| Compound | System | Functional | Remark | Energy (enthalpy) relative to AbBcBbA BcCaCcB stacking [meV per unit cell] | Interlayer distance between facing atomic planes [Å] | Change in electrostatic potential from the bottom vacuum to the top vacuum [mV] |
|---|---|---|---|---|---|---|
| parallel bilayer of WSi2N4 with its upper layer shifted 5/12 of the cell's long diagonal from AbBcBbA AbBcBbA stacking | under a vertical pressure of 4 GPa, sites lettered from the bottom, anions in capitals, AbBcBbA BcCaCcB is at 1/3 | r2SCAN+rVV10 | not checked against measurements | 14.16 | 2.776 | 168.5 |